crystal & symmetry & theory & maximum on-site magnetic moment [μB] & μ$_{0M}$ [T] & Fermi-level spin polarization magnitude [%] & energy advantage of parallel spin alignment over the best alternative arrangement [meV per magnetic atom] \\
\hline
CaEuH$_{2}$Se & No. 156 & r2SCAN+rVV10 & 6.59 & 0.85 & 99 & 7 \\
U3Co9Ge2B4 & P6/mmm & DFT (r2SCAN) & 2.26 & 0.36 & 38 & 4 \\